compound & functional & valence band offset of the film with respect to the substrate [eV] & conduction band offset of the film with respect to the substrate [eV] \\
\hline
cubic Y₂O₃(110)/t-ZrO₂(100) heterointerface & r²SCAN+rVV10 with HSE06 band edges & -0.231 & -0.245 \\